DFT results

With r2SCAN+rVV10, we obtain for bismuth aluminum selenide (Bi3AlSe6) [Cmc2_1] an Al–Se nearest-neighbor distance of 2.36 Å and a Bi–Se nearest-neighbor distance of 2.85 Å.